{"compound": "Cs2ZnO2", "space_group": "I4/mmm", "method": "r²SCAN+rVV10", "density [g/cm³]": 4.64, "energy above competing phases [meV/atom]": 49, "cohesive energy [eV/atom]": 3.23}
{"compound": "CaCu3Al2", "space_group": "Cmmm, orthorhombic", "method": "r2SCAN meta-GGA", "density [g/cm³]": 4.91, "energy above competing phases [meV/atom]": 12, "cohesive energy [eV/atom]": 3.79, "states at Fermi level [per eV per atom]": 0.37}
{"compound": "V3Ni2Si", "space_group": "Fd-3m", "method": "r2SCAN meta-GGA", "mean energy of a set of vacancies [eV]": 2.25}
{"compound": "Rb11Na6MoBi5Cl", "space_group": "P31m", "method": "r²SCAN+rVV10", "calculated band gap [eV]": 0.58}
{"compound": "YBi3O6", "space_group": "I-42m, tetragonal", "method": "r²SCAN+U", "calculated least direct gap [eV]": 2.82}
{"compound": "BaRu6O12", "space_group": "P4/n", "system": "(100) surface", "method": "the study of adsorption in BEEF-vdW (on RPBE's structures)", "spread of the adsorption energy of H over BEEF-vdW's ensemble [eV]": 0.16, "spread of the adsorption energy of S over BEEF-vdW's ensemble [eV]": 0.24, "spread of the adsorption energy of H less that of S over BEEF-vdW's ensemble [eV]": 0.31}
{"compound": "La2Zn2SbAsO2", "space_group": "P2/m", "method": "the study of doping limits (r²SCAN, against HSE06's band edges)", "p-type doping limit above the valence-band top [eV]": -0.84, "n-type doping limit below the conduction-band bottom [eV]": 0.64}
{"compound": "LaTiClF6", "space_group": "P4/nmm, tetragonal", "method": "r2SCAN meta-GGA", "net moment [μB per atom]": 0.00}